{"formula": "Ni2 Pd1 Ti3", "sg": "P4/mmm", "xc": "r2SCAN meta-GGA", "absorption of a small sphere in water (400 to 700 nm) [μm²/μm³]": 14, "absorption of a small sphere in water (700 to 1350 nm) [μm²/μm³]": 6.6}